Task: estimate the r²SCAN result for the Ga_Mn defect in a sheet of CaMnCl4 (substitution level 1/6).
Answer: conduction band minimum below the vacuum level 5.11 eV

Task: estimate the r²SCAN+rVV10 result for Cr2CuAgSbS6 (space group C2, monoclinic) (remark: doubtful).
Answer: electron band mass 2.32 m₀

Task: estimate the r²SCAN result for the Pb_Sc defect in zircon scandium vanadate (x_Pb = 12.5%).
Answer: total spin moment m_s of the cell 1 Bohr magnetons and largest local magnetic moment (spin contribution) 0.225 Bohr magnetons

Task: estimate the LDA result for the (101) surface of V5WRu4 (space group P4/mmm) (11.7 Å film) (remark: doubtful: it includes the strain energy of another functional's geometry).
Answer: γ_surf 3.53 J/m^2

Q: What does BEEF-vdW give for the (11-20) surface of Ca4Mg3 (space group R-3, rhombohedral) (14.9 Å slab) (remark: doubtful: it includes the strain energy of another functional's geometry)?
A: The γ_surf is 0.64 J/m^2.

Task: estimate the r²SCAN result for a (001) film of Ta2W (thickness ~10 Å, V replacing the outermost Ta atoms).
Answer: density of states within about 0.2 eV of the Fermi energy 1.144 states/eV per atom, degree of spin polarisation around E_F 37.42 % and largest local magnetic moment (spin contribution) 1.550 Bohr magnetons

Q: What does HSE06 give for the neutral Se_Te defect in a sheet of CuBiSeTe (32 atoms/cell)?
A: The theoretical widest band gap in the vicinity of the Fermi level is 0.771 eV and the theoretical energy separation between the highest filled and lowest empty states is 0.771 eV.

Q: What does HSE06 give for Co10InRh3Ni2 (space group Pm)?
A: The theoretical band gap is 0.00 eV.

Q: What does PBEsol give for the Fe_Ni defect in La2YNi (space group P4mm, tetragonal) (substitution level 1/8)?
A: The substitution energy is 0.98 eV.

Task: estimate the r²SCAN result for the (001) surface of Pd5Ag2 (space group C2/c, monoclinic) (3.6 Å slab).
Answer: theoretical band gap 0.00 eV

Task: estimate the PBEsol result for the Ni_Au defect (4-fold site) in BaAu2GaAl (space group Cmme, orthorhombic) (substitution level 1/12).
Answer: density of states within about 0.4 eV of the Fermi energy 0.558 states/eV per atom

Task: estimate the PBEsol+D3(BJ) result for the (010) surface of Ag2Se (silver(I) selenide) (space group Pnma, orthorhombic) (9.6 Å slab).
Answer: theoretical direct band gap 0.854 eV
Experiment gives bulk Ag2Se (P212121) a band gap of 0.08 eV (293 K).